Simulation summary

| formula | symmetry | case | functional | remark | specific surface energy [J m⁻²] |
|---|---|---|---|---|---|
| ordered CdSe0.5Te0.5(11-20) surface | #156 | 6.7 Å film | DFT (PBEsol) | - | 0.26 |
| Ge3C | P3m1 | (11-20) surface, 7.1 Å film | DFT (PBE) | doubtful: it includes the strain energy of another functional's geometry | 0.23 |
| LiFeAs | P4/nmm | (100) surface, 5.6 Å film | DFT (PBE) | doubtful | 1.39 |
| SnHfS3(010) surface | #62 | 5.5 Å film | PET-MAD-S 1.6 (machine-learned potential) | - | 0.64 |